1. VMnC2 (Amm2): GGA-PBEsol (remark: doubtful) length of lattice vector b 3.431 angstrom
2. Co4GeSi3 (R3), +0.75% biaxial strain in the (0001) plane: HSEsol calculated band gap Eg 0.0 eV
3. ordered Sn0.25Ge0.75Se (Pm), +1.12% shear, axes [010] and [001]: LAK calculated band gap Eg 0.9 eV
4. GeSc4Te7 (P-3m1): GGA-PBE (remark: doubtful: it includes the strain energy of another functional's geometry) heat of formation -1.0 eV per atom